First-principles data

r²SCAN, of the electrons alone, at long wavelengths predicts that Rb2Y2W3O13 [No. 15] has an optical refractive index of 1.651 and an optical birefringence of 0.098. r²SCAN, of the electrons alone predicts that CsCuBr2 [No. 119] has an optical refractive index of 1.937 and an optical birefringence of 0.081. r²SCAN, of the electrons alone, at long wavelengths gives BaTaNbO6 [No. 7] an optical refractive index of 2.164 and an optical birefringence of 0.212. r²SCAN, of the electrons alone, at long wavelengths predicts that Na2Be3O4 [R32] has an optical refractive index of 1.649 and an optical birefringence of 0.003. r²SCAN, of the electrons alone gives LiPaN2 [No. 166] an optical refractive index of 2.860 and an optical birefringence of 0.465. r²SCAN, of the electrons alone, at long wavelengths gives BaCoIO6 [No. 149] an optical refractive index of 2.008 and an optical birefringence of 0.317. r²SCAN, of the electrons alone, at long wavelengths predicts that AgPbMgF5 [No. 15] has an optical refractive index of 1.757 and an optical birefringence of 0.051. r²SCAN, of the electrons alone gives Ag2PbBr4 [No. 65] an optical refractive index of 2.197 and an optical birefringence of 0.102.